First-principles data

At the optB88-vdW//r2SCAN+rVV10 level, tetrakis(tert-butoxo)hafnium adsorbed on amorphous HfO2 with 6.7 OH/nm² (2.39 nm² cell) (remark: not checked against measurements; one patch of a glass that a learned potential made) shows an energy of molecular adsorption, with negative values meaning bound of -2.44 eV.
According to r2SCAN+rVV10, monoclinic P21/c HfO2 doped with 3.12% Ce on the cation sites (stress-free, one quasi-random Hf31CeO64 cell) has a β angle of 99.2 ° and a volume per cation site of 34.51 Å³.
According to ωB97M-V/SMD//B3LYP-D4, Si–N bond cleavage by aqueous H2F3⁻ in the silicon nitride cluster model Si(NH2)3-NHSiH3 (3 further explicit waters, etchant at 1 mol/L, associative path) (remark: this method missed its lab check) has a free energy of the pre-reaction complex with respect to the isolated reactants at 25 °C of -5.7 kJ mol⁻¹, a relative Gibbs energy of TS1 (Si-F formation, 25 °C, separated reactants taken as zero) of 13.7 kJ mol⁻¹, a G_rel of the 1st intermediate (adduct, T = 25 °C, referenced to separated reactants) of -45.8 kJ mol⁻¹, a ΔG(separated reactants → TS2) at 25 °C with 2 H transfers in TS2 of -6.7 kJ mol⁻¹, a second-intermediate free energy referenced to the free reactants (adduct, 25 °C) of -33.8 kJ mol⁻¹ and a ΔG(TS3, Si–N cleavage) vs. separated reactants at 25 °C of -10.1 kJ mol⁻¹.
According to HSE06 hybrid DFT, Ta on Mo's site beside O on S's site in free-standing monolayer 2H-MoS2 (remark: such sites, shapes and spins missed their lab check) has a Ta Bader charge, charge state 0 of 2.04 e, a shortest O–Ta interatomic distance at charge 0 of 2.00 Å, an O Bader charge, charge state 0 of -1.14 e, a net spin polarization N_↑ − N_↓ in the -1 charge state of 0.0 μB, a shortest Ta–O interatomic distance at charge -1 of 2.04 Å and a Ta Bader charge, charge state -1 of 2.02 e.
According to r2SCAN meta-GGA, an O atom (bonded to 2 In and 2 Zn; 2.90 Å from the defect) (the lower in shift of 2 such) at an O vacancy holding two H (charge 0; as two H on metals; the missing O was bonded to 4 In; nearest metals In at 2.1 Å, In at 2.1 Å, In at 2.3 Å, In at 2.5 Å and In at 3.5 Å) in amorphous In-Zn mixed oxide with a molar In-to-Zn ratio of 1:1 (remark: not checked against measurements; a learned potential made the glass; includes a lasting rearrangement of the glass; with the core hole its sign may differ) has an initial-state ΔBE(O 1s) vs. the O mean in the defect-free film of -0.10 eV and an O 1s BE shift (initial state only, same atom, defective minus pristine) of 0.17 eV.
At the r2SCAN meta-GGA level, an In atom (bonded to 5 O; to 6 O without the defect; 3.30 Å from the defect) at interstitial H (charge -1; as a hydroxyl; nearest metals Ga at 2.5 Å, In at 2.7 Å, In at 2.9 Å, In at 2.9 Å and Zn at 3.0 Å) in amorphous InGaZnO4 (remark: not checked against measurements; a learned potential made the glass; it may ionize in a larger cell; metals trap two of the electrons, and in HSE06 such forms are almost never as stable as charge +1; includes a lasting rearrangement of the glass; without the cell's charged background, about 0.2 eV higher per unit of positive charge; with the core hole its sign may differ) shows an initial-state ΔBE(In 1s) vs. the In mean in the defect-free film of 0.28 eV and an In 1s BE shift (initial state only, same atom, defective minus pristine) of 0.31 eV.
At the ωB97M(2)//PBE0-D3(BJ) level, the gas-phase reaction CH3N(CH3)CHCHN(CH3)CH3 → CH3N(CH3)CHCHNCH3 + CH3 shows a Δ_rH(298 K) of 250.6 kJ mol⁻¹.
According to rev-vdW-DF2, SiO adsorbed on CsCl-type RuSi(110) with Ru/Si termination (remark: a pose that displaces a surface atom is lower) has a smallest bond length between Si of the adsorbate and Ru of the surface of 2.39 Å, a shortest adsorbate-surface Si-Si bond length of 2.85 Å and an O–Si bond length in the adsorbate of 1.53 Å.
According to r2SCAN meta-GGA, Si-site Zn in 3C-silicon carbide (neutral, 2 unpaired electrons) (remark: rough, as its spin state depends on the k-points) has an on-site force constant of Zn along the softest direction of 6.5 eV/Å², an on-site IFC of Zn (intermediate axis) of 6.5 eV/Å² and a largest eigenvalue of the on-site force-constant matrix of Zn of 15.3 eV/Å².
According to r2SCAN+rVV10, the reaction Zr(py)* + 4 F* → Zr vacancy + ZrF4(py)(g) (py = pyridine) at a top Zr atom (originally bonded to 6 F) on ZrF4 (β polymorph), (100) surface (1.54 nm² cell) (remark: not checked against measurements) has an energy required for desorption of the etch product of 4.11 eV.
At the r2SCAN-D4//ωB97X-D3(BJ) level, the gas-phase ligand exchange RuCp2 + AlCl3 → RuCpCl + AlCpCl2 (remark: not checked against measurements) shows an enthalpy change at 298 K from the separated reactants to the singlet activated complex of step 1 of 2 of 50.6 kJ mol⁻¹.
According to RPBE//rev-vdW-DF2, the fragmentation of adsorbed SiH3SiH into SiH3 and SiH adspecies on Si-terminated TiSi2(111), Strukturbericht C54 (remark: not checked against measurements) has a reaction energy at infinite separation of the adsorbed species of 0.14 eV.
At the r2SCAN on r2SCAN+rVV10 geometries level, a C atom (in C4F6; bonded to 2 C and F) of reacted hexafluorobutadiene (turned into C5H3F6 (with CH3 from the slab, on Si)) on α-cristobalite SiO2(101) with OSiMe3 and OH coverages of 2.4 and 2.4 nm⁻² (coverage 0.61 per nm²) (remark: one of several forms of this termination; other products may be lower) shows a Bader atomic charge q(C) in the electronic ground state of 0.79 e, a Bader charge on C in the core-hole state, including the charge of the hole of -0.48 e and a Bader electrons gained by the adsorbate upon core-hole creation (overestimates the charge transfer) of 0.20.
According to r2SCAN+rVV10, Cd substituting for B in free-standing single-layer h-BN has a stable charge state at midgap Fermi level of -1 e.
According to transition-state theory on optB88-vdW//r2SCAN+rVV10, tetrakis(ethylmethylamido)hafnium adsorbed on a full inhibitor layer of butanethiol (bound by BuSH → C4H9S* + ½ H2; 6.1 per nm²), less one molecule per cell, on clean Cu(111) surface (1.48 nm² cell, gas at 10 Pa) (remark: not checked against measurements; with estimated vibrations) has a log10 of the equilibrium fractional coverage of the molecular (non-dissociated) precursor state at 250 °C, ignoring its reactions of -8.5.
According to PBE0-D3(BJ), the gas-phase reaction SnCl3(NHEt) → SnCl3(NH2) + C2H4 (remark: not checked against measurements) has a ΔH_rxn at 298 K of 83.3 kJ mol⁻¹ and a reaction entropy ΔS_r (298 K, 1 bar) of 168 J/(mol K).
According to detailed balance with unit sticking on optB88-vdW//rev-vdW-DF2, BCl3 adsorbed on W(110) (remark: the same calculation in rev-vdW-DF2 missed its lab check on binding energies) has a log10(k_des/s⁻¹) at 200 °C of -4.1, a log10(k_des/s⁻¹) at 300 °C of -0.5 and a log10(k_des/s⁻¹) at 400 °C of 2.0.
According to RPBE//rev-vdW-DF2, SiH3OC(CH3)(CHC(CH3)(O))* → SiH2OC(CH3)(CHC(CH3)(O))* + H* on Rh(211) (remark: it probably has a faster way to split; the saddle is mainly another motion than the bond's breaking) has an E_a,app (from the gas-phase reactant) of -0.48 eV.
According to r2SCAN meta-GGA, an extra Zn atom in borosilicate glass with four B to 15 Si (charge 0, mean over cells) (remark: the glass is a bond-switching model) has a Bader charge of Zn at the transition state of migration of 0.14 e, a total magnetic moment at the transition state of migration of 0 μB, a NN distance of Zn (migration transition state, TS) of 2.58 Å and an elastic strain energy of the glass network at the migration transition state of 0.36 eV.
At the r2SCAN+rVV10//rev-vdW-DF2 level, the decomposition of chemisorbed or physisorbed CHNH to surface-bound HCN and H on Co/Si-terminated CoSi2(110) (remark: not checked against measurements) shows a reaction energy at infinite separation of the adsorbed species of 0.35 eV.
At the DFT-LDA level, ZrO2:Ce (Pca2₁, Ce on 12.5% of cation sites) (stress-free, one quasi-random Zr28Ce4O64 cell) (remark: not checked against measurements) shows a theoretical band gap (counting any defect levels) of 2.08 eV.
According to DFT (PBEsol), Si lattice sites left vacant at random in W5Si3 (pentatungsten trisilicide) in I4/mcm, No. 140 (6.2 per 100 lattice sites, or 17% of the Si sites) has a typical spacing from one silicon atom to the closest other silicon atom of 3.27 Å, a typical shortest Si–W distance for each Si atom of 2.50 Å and a typical spacing from one tungsten atom to the closest other tungsten atom of 2.69 Å.
According to r2SCAN meta-GGA, (Ca, Zr)-codoped w-GaN with Ca on 8.33% and Zr on 8.33% of cation sites (stress-free, one quasi-random Ga40Ca4Zr4N48 cell, uniform polarization reversal through the layered hexagonal structure) (remark: not checked against measurements) has a polarization switching barrier of 348.3 meV per formula unit, an E_reversed − E_initial (dopants fixed in place) of 13.1 meV per formula unit and a P_sp (half the switching charge along c) of 122.6 μC/cm2.
According to r2SCAN+rVV10, a loss peak (mostly the Si-H stretch of SiH bonded to three Si; the higher in wavenumber of 2 such) in the infrared difference spectrum (after less before, reacting groups only, field normal to the surface, 20 cm-1 line width) of the step SiH2CH3* → SiH* + CH4(g) (at two bonded surface atoms (Si-SiH2CH3 and Si-H)) on otherwise hydrogen-covered silicon (110) face (1.3 nm² cell) (remark: the product may have lower forms) has a harmonic vibrational wavenumber ν̃ of 2171 cm^-1.